DFT results

Q: What does SevenNet-0 (machine-learned potential) give for tetragonal Sr$_{3}$Ti$_{2}$O$_{6}$ (I4/mmm)?
A: The polycrystalline shear modulus in the Voigt-Reuss-Hill approximation is 54.00 GPa, the E$_{Hill}$ is 139.1 GPa, the elastic stiffness constant C$_{11}$ is 207.4 GPa, the elastic stiffness constant C$_{12}$ is 91.27 GPa, the elastic stiffness constant C$_{13}$ is 65.69 GPa and the elastic stiffness constant C$_{33}$ is 146.8 GPa.

Task: estimate the r²SCAN result for a neutral La vacancy (site 2 of 2) in tetragonal La$_{5}$AlSe$_{8}$ (I$\bar{4}$) (28-site supercell).
Answer: calculated maximum gap around the Fermi energy 0.944 eV and calculated electronic gap between occupied and empty levels 0.000 eV

Q: What does r2SCAN+D3(BJ)-ATM give for Ga substituting for Sn in AgBiSnS4 (Imma) (1 in 4)?
A: The ΔE$_{sub}$ is 0.33 eV.

Q: What does MACE-MPA-0 (machine-learned potential) give for hexagonal BaGa$_{4}$O$_{7}$ (P6$_{3}$/m)?
A: The bulk modulus B$_{0}$ is 126 GPa.

Q: What does r²SCAN give for the (101) surface of NbSn2 (I4/mcm) (10.8 Å film)?
A: The electron work function is 4.38 eV.

Task: estimate the HLE16 result for cubic Sc$_{2}$CrH$_{6}$(111) (Fm$\bar{3}$m) (3.7 Å thick film).
Answer: CBM depth below vacuum 3.40 eV

Task: estimate the PBEsol result for the (001) surface of ScAgSe2 (P212121) (13.1 Å film).
Answer: calculated lowest direct band-gap energy E$_{dir}$ 0.802 eV

Task: estimate the PBEsol result for a neutral Sc vacancy in rhombohedral Sc$_{6}$BiO$_{12}$ (R$\bar{3}$) (38-site supercell) (remark: doubtful: this method may have relaxed the cell to another structure than the given one).
Answer: near-Fermi-level density of states (DOS, window half-width ≈ 0.4 eV) 0.660 states/eV per atom

Q: What does PBEsol give for the (100) surface of TlFeS2 (C2/m) (10.1 Å film) (remark: not the ground state; doubtful)?
A: The calculated E$_{g}$ is 0.00 eV.

Task: estimate the HSE06 result for a film, in (10$\bar{1}$0) orientation, of Y$_{4}$PdZn$_{2}$Al (~7 Å slab cut parallel to {211} of the cubic parent structure, with Sn occupying the outermost Al sites).
Answer: calculated E$_{g}$ 0.00 eV

Q: What does PBEsol give for a neutral Pd vacancy in cubic PdBiS (P2$_{1}$3) (24-atom supercell, elemental reference states)?
A: The ΔE$_{f}$ is 1.12 eV.

Task: estimate the r2SCAN+rVV10 result for tetragonal Ni$_{6}$SnSe$_{2}$(100) (I4mm) (7.3 Å thick film).
Answer: electron work function 4.69 eV